Calculated properties

Calculations on InSb3Se2Te4 (R3m, no. 160) with r2SCAN+D3(BJ) yield a lowest optical phonon at the zone centre (negative if imaginary) of 15.95 cm⁻¹.